Calculated properties

When Ge on Al's site next to N on O's site in alpha-Al2O3 [R-3c] (charge +1, spin 1/2, about C1 symmetry, nucleus: Al with 5 O at 1.82 to 2.01 Å and 1 N at 2.10 Å, 2.1 Å from the atom with the most spin) is calculated with r²SCAN on HSE06 geometries (remark: the isotropic part lacks core polarization), the isotropic component of the aluminum-27 hyperfine interaction is -0.45 MHz and the b(²⁷Al) = (A∥ − A_iso)/2 is 3.48 MHz.

We ran DD-PBE0 on HSE06 geometries on the B_Al–S_N center in aluminum nitride (AlN) (charge 0, spin 1/2, about Cs symmetry, nucleus: Al with 4 N at 1.90 to 1.97 Å, 3.24 Å from the atom with the most spin) (remark: this charge is never the stable one; the isotropic part lacks core polarization) and found that its isotropic component of the aluminum-27 hyperfine interaction is 94.0 MHz and its b(²⁷Al) = (A∥ − A_iso)/2 is 3.29 MHz.